## RbBaFe2Br8 (space group P-1)
HSE results
largest unsigned sphere-projected magnetic moment among iron sites: 4.02 μ_B
largest unsigned sphere-projected magnetic moment among bromine sites: 0.18 μ_B

## Ba2La3Nb2O15Ti2 (space group P-3c1)
HSE results
largest unsigned sphere-projected magnetic moment among titanium sites: 0.53 μ_B

## Mo2O8Sb (space group C2/m)
HSE results
largest unsigned sphere-projected magnetic moment among molybdenum sites: 0.20 μ_B

## O6SbSr3 (space group R-3)
HSE results
largest unsigned sphere-projected magnetic moment among oxygen sites: 0.26 μ_B

## FeCl6 (space group P-1)
HSE results
largest unsigned sphere-projected magnetic moment among iron sites: 4.07 μ_B
largest unsigned sphere-projected magnetic moment among chlorine sites: 0.17 μ_B

## FeMg3O6 (space group R-3)
HSE results
largest unsigned sphere-projected magnetic moment among iron sites: 2.72 μ_B
largest unsigned sphere-projected magnetic moment among oxygen sites: 0.41 μ_B